Simulation summary

crystal	system	theory	remark	Rh-O distance in the transition state (breaking bond) [Å]	magnitude of the transition state's imaginary frequency (rigid slab) [cm-1]	net Bader charge on the adsorbate in the transition state [e]	zero-point correction to the forward barrier [eV]
formation of Rh(acac)* and acac* from Rh(acac)2* on Rh(100)	acac: acetylacetonate	rev-vdW-DF2	DFT didn't follow the whole path	2.35	48	-0.59	-0.04